## amorphous Si70Al16Zr14 oxynitride with 38% N
r2SCAN+rVV10 results
remark: a learned potential made the glass
density ρ: 3.175 g/cm3
modulus of elasticity: 129.693 GPa
cation coordination number (mean): 4.249
mean bond distance: 1.792 Å
energy of formation ΔEf: -2.278 eV atom⁻¹

## amorphous As31Ga12Ge26Se31
r2SCAN+rVV10 results
remark: a learned potential made the glass
density ρ: 4.82 g/cm3

## amorphous Ag24Si26Te50
r2SCAN+rVV10 results
remark: a learned potential made the glass
density ρ: 5.696 g/cm3
modulus of elasticity: 33.302 GPa
⟨CN⟩: 3.963
mean bond distance: 2.708 Å
energy of formation ΔEf: 0.041 eV atom⁻¹

## amorphous Sn0.73Ge0.15Zn0.12O1.88
DFT-r2SCAN results
remark: a learned potential made the glass
DC dielectric constant: 14.995

## amorphous Zn0.55Al0.26In0.13Si0.06O1.255
r2SCAN+rVV10 results
remark: a learned potential made the glass; this method failed its lab check; its conductivities tend to be low
kAF (T = 300 K): 0.738 W/(m K)
Dth at 300 K: 0.292 mm²/s

## amorphous La0.56Y0.44OxNy (N/(N+O) = 0.26)
r2SCAN with HSE06's shift results
remark: a learned potential made the glass
calculated Tauc bandgap Eg: 3.085 eV
n at 633 nm: 2.265

## amorphous Ge33Se27Te40
r2SCAN+rVV10 results
remark: a learned potential made the glass
harmonic specific heat at 100 K: 0.192 J/g·K
harmonic specific heat at 150 K: 0.223 J/g·K
harmonic specific heat at 200 K: 0.237 J/g·K
harmonic specific heat at 250 K: 0.244 J/g·K
harmonic specific heat at 300 K: 0.248 J/g·K
harmonic specific heat at 400 K: 0.253 J/g·K

## amorphous Ti0.7Si0.15Ge0.09La0.06O1.97
r2SCAN+rVV10 results
remark: a learned potential made the glass
harmonic specific heat at 500 K: 0.759 J/g·K
harmonic specific heat at 600 K: 0.791 J/g·K

## amorphous Si0.65Al0.18Ti0.11Zr0.06O1.91
r2SCAN+rVV10 results
remark: a learned potential made the glass
harmonic specific heat at 100 K: 0.254 J/g·K
harmonic specific heat at 150 K: 0.399 J/g·K
harmonic specific heat at 200 K: 0.519 J/g·K
harmonic specific heat at 250 K: 0.619 J/g·K
harmonic specific heat at 300 K: 0.701 J/g·K
harmonic specific heat at 400 K: 0.823 J/g·K

## amorphous Zr0.48Ti0.21Ga0.16Al0.15O1.845
r2SCAN+rVV10 results
remark: a learned potential made the glass
average Born effective charge of Al: 3.08 e
average Born effective charge of Ga: 3.28 e
average Born effective charge of O: -2.40 e
average Born effective charge of Ti: 4.69 e
average Born effective charge of Zr: 5.18 e

## amorphous P14Sb34Te52
r2SCAN+rVV10 results
remark: a learned potential made the glass
density ρ: 5.559 g/cm3
modulus of elasticity: 21.202 GPa
⟨CN⟩: 2.703
mean bond distance: 2.794 Å
energy of formation ΔEf: 0.034 eV atom⁻¹

## amorphous In0.52Zn0.36Sn0.12O1.38
r2SCAN+rVV10 results
remark: a learned potential made the glass
density ρ: 6.52 g/cm3

## amorphous (TeO2)0.8(Li2O)0.15(TiO2)0.05
r2SCAN+rVV10 results
remark: a learned potential made the glass; this method failed its lab check; its conductivities tend to be low
harmonic (Allen-Feldman) thermal conductivity at 600 K: 0.607 W/(m K)

## amorphous Si63Zn25Al12 oxide
r2SCAN+rVV10 results
remark: a learned potential made the glass; this method failed its lab check; its conductivities tend to be low
kAF (T = 300 K): 0.794 W/(m K)
Dth at 300 K: 0.418 mm²/s

## amorphous As30Ga5Sb15Se50
r2SCAN+rVV10 results
remark: a learned potential made the glass
harmonic specific heat at 100 K: 0.213 J/g·K
harmonic specific heat at 150 K: 0.251 J/g·K
harmonic specific heat at 200 K: 0.269 J/g·K
harmonic specific heat at 250 K: 0.279 J/g·K
harmonic specific heat at 300 K: 0.284 J/g·K
harmonic specific heat at 400 K: 0.290 J/g·K

## Co67Fe21Hf12 glass
DFT-r2SCAN results
remark: a learned potential made the glass; some cells are partly ordered
harmonic specific heat at 100 K: 0.201 J/g·K
harmonic specific heat at 150 K: 0.263 J/g·K
harmonic specific heat at 200 K: 0.293 J/g·K
harmonic specific heat at 250 K: 0.309 J/g·K
harmonic specific heat at 300 K: 0.319 J/g·K
harmonic specific heat at 400 K: 0.329 J/g·K